Crystal & Space group & Case & Functional & Remark & Result \\
\hline
a 4-atom W cluster on bare TiN(111), ending in Ti & - & lowest form found, unreacted with the surface & r2SCAN+rVV10 & this method missed its lab check; the program warned about an electronic state; the slab's magnetism may be an artefact & per-atom dissociation energy of the supported cluster into isolated adatoms 1.29 eV; single-atom removal energy, referenced to an isolated adatom on the surface 1.95 eV; E_form per atom (vs. bulk metal) 1.66 eV; per-atom atomisation energy of the adsorbed cluster into gas-phase atoms, leaving the clean slab 6.69 eV; energy cost of dividing into two surface-bound clusters with 2 and 2 atoms 1.90 eV \\
(11-20) 180° domain wall in wurtzite MgSe & - & inversion domain boundary of armchair type, -3% equibiaxial strain ⊥ c & r2SCAN & not checked against measurements & E_DW 114.5 mJ/m²; activation energy per unit area for moving the entire domain wall one step 128.0 mJ/m²; polarization change across the domain wall 111.4 μC/cm2 \\
amorphous InGaZnO4 with a low mass density of 5.24 g cm⁻³ & - & O atom (bonded to 2 In and 1 Zn at 2.00 to 2.05 Å), quenched structure 2, no defects & r2SCAN with semicore states & such values missed their lab check; a learned potential made the glass & nuclear quadrupole coupling constant C_Q of ¹⁷O 4.59 MHz \\
C & #227 & constant hydrostatic P = −2 GPa, tension ∥ [111], other σ_ij relaxed, σ and ε referenced to the state under P alone & r2SCAN & - & interatomic distance for the most elongated C–C neighbor pair under 12.5% tensile strain 1.795 Å; interatomic distance for the most elongated C–C neighbor pair under 13.8% tensile strain 1.830 Å; interatomic distance for the most elongated C–C neighbor pair under 15% tensile strain 1.902 Å \\
reaction C2* → 2 C* on Si-terminated PtSi(011) (axes b < a < c) & - & - & rev-vdW-DF2 & this method missed its lab check; the surface itself rearranges & activation barrier relative to the adsorbed reactant 2.69 eV \\
gaseous Sn(acac)2 & - & name: bis(acetylacetonato)tin & ωB97X-D3(BJ) & - & zero-point energy E_ZP 6.157 eV \\
H-passivated Si(100)-2×1 (one H on every dimer atom) after H-to-Br exchange at an areal density of 3.4 nm⁻² & - & recoil ejection of Br from the surface, outermost Br atom with 1 Br-Si bond to the surface, 5.018 eV recoil along the outward surface normal, 1.18 nm² cell, 0 K, single trajectory & r2SCAN molecular dynamics & - & peak pull-back force F_max(Br) 2.30 eV/Å; vertical distance risen by Br at the point of strongest force 0.75 Å; outgoing angle θ_out measured from the normal as the Br gets clear of the surface 21 degrees; E_∥ of Br as it clears the surface 0.09 eV; total kinetic energy of the slab atoms at the moment the Br comes clear 0.42 eV; Δr_max of the slab atoms as the ejected Br comes clear 0.35 Å \\
sapphire (Al2O3) & - & Cd_Al defect, μ_tot(q = +1) = 2 μB, μ_tot(q = 0) = 1 μB & HISS + one-dimensional multiphonon theory with HSE06 coupling & such values missed their lab check badly, and real capture can be far faster & direct MPE hole capture cross section at 300 K (initial charge 0) 6.1e-15 cm² \\
isolated neutral Ru–Hg diatomic system & - & most stable electronic state found & scalar-relativistic r2SCAN & - & E(HOMO) at a distance of 0.4 Å -4.01 eV; E(HOMO) at a distance of 0.45 Å -3.52 eV; E(HOMO) at a distance of 0.5 Å -4.72 eV; E(HOMO) at a distance of 0.6 Å -5.44 eV; E(HOMO) at a distance of 0.7 Å -5.17 eV; E(HOMO) at a distance of 0.8 Å -4.85 eV \\
β-Si3N4(0001) with 6.0 F and 6.0 NH per nm² & - & surface F atom (bonded to Al of the adsorbate; accepting an H bond from N; 0.8 Å above the adsorbate-free surface's top heavy atom) beside reacted AlMe3 (split into C2H6AlF (with F from the slab, with no bond to the surface) and CH3 (on Si)), surface coverage 0.67 nm⁻² & r2SCAN ΔSCF on r2SCAN+rVV10 geometries & its lab check passed, but had no case like this; other products may be lower & E_B(F 1s) (adsorbate-free surface E_vac = 0, calibrated to one experimental line) 690.71 eV \\
bare Pt(111) surface & - & reaction RuCpEt(CO)2 → C9H9O2Ru* + H* (by C-H scission; RuCpEt(CO)2 = dicarbonyl(cyclopentadienyl)(ethyl)ruthenium), 1.07 nm² supercell, gas pressure 10 Pa & transition-state theory on optB88-vdW//r2SCAN+rVV10 & r2SCAN+rVV10 missed its lab check on sticking probabilities; assumes that the H is carried off; its electronic state is in doubt; with estimated vibrations & log10 of the site-normalized net reaction rate in s⁻¹ at 150 °C, with competing channels neglected 4.2; log10 of the site-normalized net reaction rate in s⁻¹ at 250 °C, with competing channels neglected 4.2; log10 of the site-normalized net reaction rate in s⁻¹ at 350 °C, with competing channels neglected 4.1; log10 of the site-normalized net reaction rate in s⁻¹ at 450 °C, with competing channels neglected 4.1 \\
amorphous In-Ga oxide (In:Ga = 1:1) & - & H atom (neighbours Ga at 1.54 Å (which has 3 O); nearest O at 2.66 and 2.68 Å) at an O vacancy holding one H (charge -1; as H on metal; the missing O was bonded to 2 In and 1 Ga; nearest metals In at 1.8 Å, In at 2.1 Å, Ga at 2.1 Å, In at 3.7 Å and Ga at 3.7 Å) & HSE06 on r2SCAN geometries & such values missed their lab check, which had only other elements; a learned potential made the glass; metals trap two of the electrons, and in HSE06 such forms are almost never as stable as charge +1 & ²H quadrupolar coupling constant (C_Q) 0.083 MHz; EFG asymmetry parameter η 0.08 \\